Calculated properties

P-3m1 PdTe2(0001) on Fm-3m HfO2(111) was studied in r2SCAN+rVV10 (remark: this method failed a lab check: work of separation), where its work of separation equals 0.345 J/m².
Within r2SCAN+rVV10, I41/amd LuPO4(100) on R-3m NaLuS2(0001) is found to have a work of separation of 0.321 J/m², a shortest distance across of 2.34 Å and an interface dipole of 0.490 eV.
Within r2SCAN+rVV10, Au(111) [Fm-3m] with a Cu3Ge(100) [Pmmn] overlayer is found to have a work of separation of 2.18 J/m², a shortest distance across of 2.56 Å and a contact potential of -0.358 eV.
Ho(10-10) [P63/mmc] with a WC(10-10) [P-6m2] overlayer was studied in r2SCAN+rVV10, where its work of separation equals 3.88 J/m², its shortest distance across equals 2.43 Å and its contact potential equals 1.90 eV.
YVO4(100) [I41/amd] with a GeTe(111) [Fm-3m] overlayer was studied in r2SCAN+rVV10, where its work of separation equals 0.305 J/m², its shortest distance across equals 2.05 Å and its interface dipole equals -0.0843 eV.
Ca3Ti2O7(100) [Cmc21] with a ScPt(110) [Pm-3m] overlayer was studied in r2SCAN+rVV10 (remark: this method failed a lab check: work of separation), where its work of separation equals 2.24 J/m².
Within r2SCAN+rVV10, P-3m1 La2O2S(01-11) on P42/mnm TiO2(100) is found to have a work of separation of 0.750 J/m², a shortest distance across of 1.71 Å and an interface dipole of -1.10 eV.
Within r2SCAN+rVV10, Xe(111) [Fm-3m] with a CaSnO3(0001) [R-3] overlayer is found to have a work of separation of 0.212 J/m², a shortest distance across of 3.41 Å and an interface dipole of 0.104 eV.
Within r2SCAN+rVV10, CuAlTe2(110) [I-42d] with an InTe(110) [Fm-3m] overlayer (remark: this method failed a lab check: work of separation) is found to have a work of separation of 0.671 J/m².
Within r2SCAN+rVV10, Im-3m Na(110) on Pm-3m Ti3AlN(110), fit 4 is found to have a work of separation of 1.22 J/m², a shortest distance across of 2.54 Å and a contact potential of 0.0120 eV.
Within r2SCAN+rVV10, ZnSiAs2(101) [I-42d] with a BaTiO3(010) [Amm2] overlayer, coincidence cell 2 is found to have a work of separation of 0.717 J/m², a shortest distance across of 1.94 Å and an interface dipole of -0.975 eV.
InSe(0001) [R3m] with a Ti5Se4(110) [I4/m] overlayer was studied in r2SCAN+rVV10 (remark: this method failed a lab check: work of separation), where its work of separation equals 0.363 J/m².
Zr(10-11) [P63/mmc] with a Mo3B2(100) [P4/mbm] overlayer was studied in r2SCAN+rVV10, where its work of separation equals 5.62 J/m², its shortest distance across equals 2.34 Å and its contact potential equals 0.863 eV.
SrO(100) [Fm-3m] with a MgSe(100) [Fm-3m] overlayer was studied in r2SCAN+rVV10, where its work of separation equals 0.462 J/m², its shortest distance across equals 1.93 Å and its interface dipole equals 1.15 eV.
C2/m Sc2Si2O7(110) on C2/c Y2GeO5(20-1) was studied in r2SCAN+rVV10, where its work of separation equals 1.37 J/m², its shortest distance across equals 1.99 Å and its interface dipole equals 0.230 eV.
Within r2SCAN+rVV10, Mo(110) [Im-3m] with a LaMg3(110) [Fm-3m] overlayer is found to have a work of separation of 2.94 J/m², a shortest distance across of 2.76 Å and a contact potential of -0.997 eV.
Pb3O4(100) [Pbam] with a Pd(110) [Fm-3m] overlayer was studied in r2SCAN+rVV10 (remark: this method failed a lab check: work of separation), where its work of separation equals 1.39 J/m².
AuSn(10-11) [P63/mmc] with a TaC(100) [Fm-3m] overlayer was studied in r2SCAN+rVV10, where its work of separation equals 1.65 J/m², its shortest distance across equals 2.17 Å and its contact potential equals -1.08 eV.
SrNbO3(100) [Pnma] with a Ti2AlN(0001) [P63/mmc] overlayer was studied in r2SCAN+rVV10, where its work of separation equals 3.02 J/m², its shortest distance across equals 1.99 Å and its contact potential equals 1.99 eV.
CoSi2(111) [Fm-3m] with a ZrTe(11-20) [P-6m2] overlayer was studied in r2SCAN+rVV10, where its work of separation equals 2.25 J/m², its shortest distance across equals 2.65 Å and its contact potential equals -1.53 eV.
Al(111) [Fm-3m] with a Sr(0001) [P63/mmc] overlayer was studied in r2SCAN+rVV10, where its work of separation equals 1.48 J/m², its shortest distance across equals 3.13 Å and its contact potential equals -1.33 eV.
CuInS2(101) [I-42d] with a Ba2ZrS4(110) [I4/mmm] overlayer was studied in r2SCAN+rVV10, where its work of separation equals 0.785 J/m², its shortest distance across equals 2.48 Å and its interface dipole equals -0.268 eV.
CuGaSe2(103) [I-42d] with a Na3Sb(10-11) [P63/mmc] overlayer was studied in r2SCAN+rVV10, where its work of separation equals 0.984 J/m², its shortest distance across equals 2.62 Å and its interface dipole equals -2.25 eV.
Within r2SCAN+rVV10, Cu6Sn5(100) [C2/c] with a PdTe(10-10) [P63/mmc] overlayer is found to have a work of separation of 1.30 J/m², a shortest distance across of 2.51 Å and a contact potential of 0.393 eV.